compound & system & functional & remark & energy relative to 0.25 perovskite SrTiO3 + 0.75 perovskite SrZrO3 [meV per formula unit] \\
\hline
a (111) superlattice of perovskite SrTiO3 and SrZrO3 & 1 and 3 cation planes in turn, stress-free & DFT-LDA & not checked against measurements & 61.1 \\